AuCsI3 [No. 12]
functional: HSEsol
net magnetization: 0.00 μ_B/atom

Mn4S8Ta [No. 156]
functional: r2SCAN
net magnetization: 0.00 μ_B/atom

Ca2IrSi [No. 38]
functional: r2SCAN
net magnetization: 0.00 μ_B/atom

Al2Au2K [No. 139]
functional: PBE
net magnetization: 0.00 μ_B/atom

BaTaO2(OH)3 [P1]
functional: r2SCAN+rVV10
net magnetization: 0.00 μ_B/atom

K2HgTe [Fm-3m]
functional: r2SCAN
net magnetization: 0.00 μ_B/atom

K6Na3O9Rh2 [No. 2]
functional: r2SCAN
net magnetization: 0.00 μ_B/atom

AsF2Zr2 [No. 164]
functional: r2SCAN+rVV10
net magnetization: 0.00 μ_B/atom

Cr2F15Lu3 [No. 166]
functional: r2SCAN+U
remark: the magnetic order is undecided
net magnetization: 0.00 μ_B/atom

Mn2O12S3 [No. 2]
functional: r2SCAN
net magnetization: 0.00 μ_B/atom

RbLaHf2O6 [I-42m]
functional: r2SCAN
net magnetization: 0.00 μ_B/atom

WC-type SZr [No. 187]
functional: HSEsol
net magnetization: 0.00 μ_B/atom

Al3AuTh2 [No. 191]
functional: r2SCAN
net magnetization: 0.00 μ_B/atom

PbAu2S2 [I41/amd]
functional: optB86b-vdW
net magnetization: 0.00 μ_B/atom

(C4H4N2)(C2Cl2) [No. 2]
functional: r2SCAN+D4
net magnetization: 0.00 μ_B/atom

B6Re2Ta [No. 63]
functional: r2SCAN
net magnetization: 0.00 μ_B/atom

KPb2Pd2 [No. 139]
functional: r2SCAN
net magnetization: 0.00 μ_B/atom

BRh3Sc [No. 221]
functional: r2SCAN
net magnetization: 0.06 μ_B/atom

MnCo4Ga [P3m1]
functional: r2SCAN
net magnetization: 1.67 μ_B/atom

Bi4Ce3Pd3 [No. 220]
functional: PBE
net magnetization: 0.00 μ_B/atom

Co3Fe2Mn [No. 189]
functional: r2SCAN
net magnetization: 0.96 μ_B/atom

Ni8Sn3Zn5 [No. 221]
functional: r2SCAN
net magnetization: 0.00 μ_B/atom

Br2MoNbS2 [No. 44]
functional: r2SCAN+rVV10
net magnetization: 0.00 μ_B/atom

CrMnO4 [No. 113]
functional: r2SCAN+U
net magnetization: 0.00 μ_B/atom
lab value: Mn0.5Cr0.5O2 (alloy, orthorhombically distorted rutile, CaCl2 type, Pnnm): saturation moment per atom 0.107 μB

CdTe2Zn [No. 115]
functional: HSEsol
net magnetization: 0.00 μ_B/atom

AlAuLa [No. 44]
functional: PBEsol
net magnetization: 0.00 μ_B/atom

Bi3Te10Tl5Tm2 [No. 63]
functional: r2SCAN+rVV10
remark: 4f moments left out
net magnetization: 0.00 μ_B/atom

CdCl8Sr3 [No. 166]
functional: vdW-DF3-opt2
net magnetization: 0.00 μ_B/atom

MgO6Ru2 [No. 149]
functional: r2SCAN
net magnetization: 0.00 μ_B/atom

Zn3Be2O5 [Cmc21]
functional: PBE
net magnetization: 0.00 μ_B/atom

AsMn [No. 194]
functional: r2SCAN
net magnetization: 2.00 μ_B/atom
lab value: AsMn (phase not stated): saturation moment per atom 1.7 μB (low-temperature saturation value)

AgNi2F6 [P21/c]
functional: r2SCAN+rVV10
net magnetization: 0.00 μ_B/atom